First-principles data

monoclinic hafnium oxide (P2₁/c), Ca_Hf–Cuᵢ complex, charge 0, spin 1/2, about C1 symmetry, nucleus: O with 1 Cu at 1.93 Å and 3 Hf at 2.14 to 2.21 Å, 1.93 Å from the atom with the most spin
functional: DD-PBE0 on HSE06 geometries
isotropic hyperfine parameter a for ¹⁷O: -31.8 MHz
electron–nuclear dipolar coupling constant T for ¹⁷O (A∥ = A_iso + 2T): -16.0 MHz
¹⁷O quadrupolar coupling constant C_Q: -2.99 MHz
N↑ − N↓ in the atom's Voronoi cell: 0.087 electrons

amorphous SiC:H dielectric whose H atomic fraction is 42% (represented by Si₄₀C₄₄H₆₀), reaction Si-H + HBr → Si-Br + H2 of one molecule with one Si-H bond, one site selected for low TS energy, d(Si–H) = 1.5 Å, attacked Si with 1 H and 3 C neighbors, leaving H with 1 Si
functional: r2SCAN on r2SCAN+rVV10 geometries
remark: barely checked against measurements; the glass is a bond-switching model; probably about 0.2 eV too low, to judge by coupled cluster on molecules
transition state energy E_TS (referenced to the free gas and pristine glass): 0.78 eV